{"compound": "M-gadolinium orthoniobate", "system": "Zr_Nb defect, on 1 of 4 sublattice sites", "method": "BEEF-vdW", "total magnetization of the cell [μ_B]": 27, "maximum spin magnetic moment on a single atom [μ_B]": 6.753}
{"compound": "Sr3NBi", "space_group": "Pm-3m", "system": "S substituting for N, 1 in 7", "method": "r2SCAN", "cell parameter a [Å]": 5.283, "average distance from the impurity site to the 6 nearest atoms [Å]": 2.855, "relative change in volume per atom [%]": 3.447}